DFT results

LaPt<sub>2</sub>PdSi<sub>2</sub>(10-10) surface [P-3m1, #164], 10.9 Å thick layer; PBEsol; surface energy σ 1.81 J/m^2
Hf<sub>2</sub>Mo<sub>3</sub>Ge<sub>4</sub>(100) surface [P2<sub>1</sub>/c, #14], 12.8 Å thick layer; vdW-DF2 (remark: doubtful: it includes the strain energy of another functional's geometry); surface energy σ 1.02 J/m^2
K<sub>2</sub>NaI<sub>3</sub>(100) surface [Immm, #71], 9.5 Å thick layer; PBEsol+D3(BJ) (remark: doubtful: it includes the strain energy of another functional's geometry); surface energy σ 0.35 J/m^2
InGaS2Se [Cm], (010) surface, 3.8 Å film; HSE06; surface energy σ 0.28 J/m^2
YbPtGe(001) surface [Pnma, #62], 11.2 Å thick layer; HSE06 (remark: doubtful: it includes the strain energy of another functional's geometry); surface energy σ 1.23 J/m^2
CaNi2In2 [C2/m], (001) surface, 9.7 Å film; rev-vdW-DF2 (remark: doubtful: it includes the strain energy of another functional's geometry); surface energy σ 1.12 J/m^2
Ag<sub>2</sub>In<sub>2</sub>Sn(101) surface [P4/mbm, #127], 9.1 Å thick layer; r²SCAN+SOC (remark: doubtful: it includes the strain energy of another functional's geometry); surface energy σ 0.40 J/m^2
scandium sesquiselenide(001) surface [Fddd, #70], 22.8 Å thick layer; HSE06; surface energy σ 0.44 J/m^2